DFT results

Compound & Space group & System & Method & Result \\
\hline
orthorhombic NOF & P2$_1$2$_1$2$_1$ & - & rVV10 & longest center-to-vertex distance in the F coordination polyhedron 1.847 Å \\
trigonal GaMnInF$_6$ & P312 & +3% biaxial strain in the (0001) plane, other dimensions held & HSE06 & longest center-to-vertex distance in the F coordination polyhedron 2.167 Å \\
orthorhombic SbF$_3$ & Ama2 & at 1 GPa & HSE06+D3 & longest center-to-vertex distance in the F coordination polyhedron 1.976 Å \\
orthorhombic BrF$_5$ & Cmc2$_1$ & at 3 GPa & r2SCAN+D3(BJ) & longest center-to-vertex distance in the F coordination polyhedron 1.837 Å; relative volume change -12.86 % \\
monoclinic ZnSeF & C2 & +1.6% biaxial strain in the (001) plane & HSE06 & longest center-to-vertex distance in the F coordination polyhedron 1.944 Å; ε$_⊥$ (normal to the (001) plane) -0.649 % \\